First-principles data

## SbO2(OH)·H2O [No. 7]
r²SCAN+rVV10 results
bulk modulus: 71 GPa

## SC16 gallium(III) arsenide
r2SCAN results
bulk modulus: 68 GPa
measured: GaAs (F-43m): bulk modulus 75.5 GPa (300 K, adiabatic)